Calculated properties

Task: estimate the DFT (r2SCAN) result for a (0001) slab of D024 ZrPd3 (d_slab = 16.1 Å).
Answer: mean distance to the closest neighbouring atom 2.771 Å, vertical distance between the film's topmost and bottommost nuclei 13.85 Å and shortest interatomic distance d_min 2.738 Å